{"compound": "tetragonal KAgSe(100) surface", "space_group": "P4/nmm, tetragonal", "system": "4.4 Å slab", "method": "TM", "ionization energy [eV]": 2.6}
{"compound": "monoclinic HfTiS₄(100) surface", "space_group": "P2₁, monoclinic", "system": "5.8 Å slab", "method": "r2SCAN meta-GGA", "ionization energy [eV]": 5.7}
{"compound": "monoclinic InGaAl₂O₆(001) surface", "space_group": "C2/c, monoclinic", "system": "7.8 Å slab", "method": "TM", "ionization energy [eV]": 6.6}
{"compound": "monoclinic BeTlCl₃(110) surface", "space_group": "C2/m, monoclinic", "system": "20.4 Å slab", "method": "vdW-DF2", "ionization energy [eV]": 7.3}
{"compound": "Cu2V2O7", "space_group": "Fdd2", "system": "(010) surface, 15.2 Å film", "method": "r2SCAN meta-GGA", "remark": "not the ground state", "ionization energy [eV]": 6.9}
{"compound": "tetragonal GeSi₃(100) surface", "space_group": "P-4m2, tetragonal", "system": "13.6 Å layer with hydrogen surface passivation", "method": "DFT-LDA", "ionization energy [eV]": 4.4}
{"compound": "GaBNP", "system": "2D sheet", "method": "HISS", "ionization energy [eV]": 6.2}
{"compound": "Zn2SeTe", "space_group": "I-42d", "system": "(110) surface, 18.6 Å film", "method": "r2SCAN+rVV10", "ionization energy [eV]": 5.7}
{"compound": "hexagonal potassium bismuthide(0001) surface", "space_group": "P6₃/mmc, hexagonal", "system": "16.3 Å slab", "method": "r2SCAN+SOC", "ionization energy [eV]": 2.1}
{"compound": "monoclinic Pb₄SnS₅(110) surface", "space_group": "C2/m, monoclinic", "system": "7.8 Å slab", "method": "r2SCAN+rVV10+SOC", "ionization energy [eV]": 5.0}
{"compound": "monoclinic HfTiSSe₃", "space_group": "C2/m, monoclinic", "system": "2D sheet, 2L", "method": "HSE06+D3", "ionization energy [eV]": 5.8}
{"compound": "tetragonal RbClF(110) surface", "space_group": "I4/mmm, tetragonal", "system": "8.4 Å slab", "method": "vdW-DF-cx", "ionization energy [eV]": 5.9}
{"compound": "orthorhombic cobalt phosphoselenide(001) surface", "space_group": "Pbca, orthorhombic", "system": "16.6 Å slab", "method": "WC", "ionization energy [eV]": 4.8}
{"compound": "K2HgCl4", "space_group": "C2/m", "system": "(010) surface, 8.3 Å film", "method": "r2SCAN meta-GGA", "ionization energy [eV]": 6.6}
{"compound": "rhombohedral MgHgI₂(11-20) surface", "space_group": "R-3m, rhombohedral", "system": "6.1 Å slab", "method": "DFT-LDA", "ionization energy [eV]": 6.2}
{"compound": "orthorhombic MgCdZn₃Te₅(100) surface", "space_group": "Imm2, orthorhombic", "system": "8.8 Å slab", "method": "HSE06 hybrid DFT", "ionization energy [eV]": 5.8}
{"compound": "Na2AuCoO4", "space_group": "Amm2", "system": "(010) surface, 7.2 Å film", "method": "HISS", "remark": "not the ground state", "ionization energy [eV]": 6.3}
{"compound": "4H-Ge", "space_group": "P63/mmc", "system": "(10-11) surface, 4.2 Å film, hydrogen-capped", "method": "DFT (PBEsol)", "ionization energy [eV]": 4.9}
{"compound": "orthorhombic scandium(III) telluride(010) surface", "space_group": "Immm, orthorhombic", "system": "14.4 Å slab", "method": "HISS", "ionization energy [eV]": 5.5}
{"compound": "ZrS₂Br₂", "system": "antimony substitutional on sulfur (site 1 of 2) in a sheet, 25% Sb-doped", "method": "DFT-LDA", "remark": "doubtful", "ionization energy [eV]": 5.5}
{"compound": "cubic IrAsTe(001) surface", "space_group": "P2₁3, cubic", "system": "12.3 Å slab", "method": "r2SCAN+rVV10", "ionization energy [eV]": 5.1}
{"compound": "tetragonal K₂MgGeS₄(100) surface", "space_group": "I-42m, tetragonal", "system": "3.8 Å slab", "method": "WC", "ionization energy [eV]": 5.8}
{"compound": "tetragonal GaAl₄N₅(100) surface", "space_group": "I-4, tetragonal", "system": "7.0 Å slab", "method": "PBEsol+D3(BJ)", "ionization energy [eV]": 5.6}
{"compound": "tetragonal Pb₄SSe₂Te(110) surface", "space_group": "P4/mmm, tetragonal", "system": "15.4 Å slab", "method": "DFT (PBEsol)", "ionization energy [eV]": 4.3}